According to r²SCAN, matlockite-type BaFI has an electron effective mass m* of 0.48 m0.
According to LDA, Sn4Se3Te (space group P4mm) (on the lattice of Pb4Se3Te) (remark: doubtful: the gap is so narrow that the bands may be inverted) has an electron effective mass m* of 0.16 m0.
According to PBE, LiNa<sub>7</sub>B<sub>4</sub>O<sub>10</sub> (space group P1) has an electron effective mass m* of 0.54 m0.
According to PBE+rVV10L, Zr3HfO8 (space group P4/mmm) (at 6 GPa) has an electron effective mass m* of 0.81 m0.